BeSiAsP (I212121), P vacancy by DD-RSH-CAM => ε(+1/0) − Ev 0.90 eV, Ec − ε(+1/0) 0.69 eV, ε(0/-1) − Ev 1.44 eV, Ec − ε(0/-1) 0.15 eV
In4As3P (#215), Mg on the In site by HSE => ε(0/-1) − Ev 0.03 eV, Ec − ε(0/-1) 0.62 eV
Ga3AlN4 (Cm), Mg on Al's site by DD-RSH-CAM (remark: further charges may be stable) => ε(0/-1) − Ev 0.77 eV, Ec − ε(0/-1) 3.50 eV
BaAgP3O9 (P212121), C on O's site, site 4a at 0.08 0.4 0.77 by r2SCAN with HSE06 band edges (remark: further charges may be stable) => ε(0/-1) − Ev 1.66 eV, Ec − ε(0/-1) 3.47 eV, ε(-1/-2) − Ev 3.45 eV, Ec − ε(-1/-2) 1.68 eV
3C-SiC (#216), O on the C site paired with N on the C site by r²SCAN => ε(+3/+2) − Ev 1.06 eV, ε(+2/+1) − Ev 1.44 eV
SrC2O2N2 (#161), interstitial H atom by DD-RSH-CAM => ε(+1/-1) − Ev 4.58 eV, Ec − ε(+1/-1) 2.70 eV
NbLuO4 (#13), Lu on the Nb site by HSE (remark: further charges may be stable) => ε(0/-1) − Ev 1.09 eV, Ec − ε(0/-1) 3.88 eV, ε(-1/-2) − Ev 1.21 eV, Ec − ε(-1/-2) 3.76 eV
ZnCdTe2 (#122), Te on the Zn site by DD-RSH-CAM (remark: further charges may be stable) => ε(+2/+1) − Ev 0.34 eV, Ec − ε(+2/+1) 1.96 eV, ε(+1/0) − Ev 0.64 eV, Ec − ε(+1/0) 1.66 eV, ε(0/-2) − Ev 1.65 eV, Ec − ε(0/-2) 0.66 eV
foordite (Nb2SnO6), F on the O site, 8f (0.14, 0.46, 0.93) by HSE (remark: further charges may be stable) => ε(+1/0) − Ev 1.96 eV, Ec − ε(+1/0) 0.55 eV
CuSbS3 (#148), W on the Sb site by r2SCAN+rVV10 with HSE06 band edges => ε(+1/0) − Ev 0.63 eV, Ec − ε(+1/0) 0.24 eV, ε(0/-1) − Ev 0.86 eV, Ec − ε(0/-1) 0.01 eV
CaSe2O5 (#61), Li on the Ca site by DD-RSH-CAM => ε(0/-1) − Ev 1.71 eV, Ec − ε(0/-1) 4.87 eV
CaZrV2O8 (I-4m2), interstitial H by r2SCAN with HSE06 band edges (remark: further charges may be stable) => ε(+1/0) − Ev 3.08 eV, Ec − ε(+1/0) 0.90 eV
sinoite (Si2N2O), interstitial H atom paired with B on the Si site by HSE (remark: B_Si–H_i(-2) is lower with its parts further apart) => ε(0/-2) − Ev 4.95 eV, Ec − ε(0/-2) 1.66 eV
breyite (CaSiO3), missing O atom, Wyck. 2i, x/a = 0.41, y/b = 0.38, z/c = 0.41 by r2SCAN with HSE06 band edges (remark: further charges may be stable) => ε(+2/0) − Ev 3.20 eV, Ec − ε(+2/0) 3.39 eV
CdGeN2 (#122), C on the N site by r2SCAN with HSE06 band edges => ε(+3/+2) − Ev 0.15 eV, Ec − ε(+3/+2) 1.87 eV, ε(0/-1) − Ev 1.48 eV, Ec − ε(0/-1) 0.54 eV
AgInS2O8 (#12), interstitial H atom by r2SCAN with HSE06 band edges => ε(+1/-1) − Ev 3.01 eV, Ec − ε(+1/-1) 1.30 eV